Simulation summary

| crystal | case | theory | remark | lg θ$_{eq}$ for molecular adsorption at 250 °C, with no reactions considered |
|---|---|---|---|---|
| amorphous SiO$_2$ surface with an OH density of 4.1 nm⁻² | bis(ethylcyclopentadienyl)ruthenium adsorbed on a full inhibitor layer of trimethoxy(propyl)silane (bound by Si(nPr)(OMe)3 + H* → SiC5H13O2* + CH4O; 2.8 per nm²), 1.45 nm² surface unit cell, gas-phase pressure of 10 Pa | transition-state theory on optB88-vdW//r2SCAN+rVV10 | not checked against measurements; one patch of a glass that a learned potential made; the slab has a lower form; with estimated vibrations | -6.9 |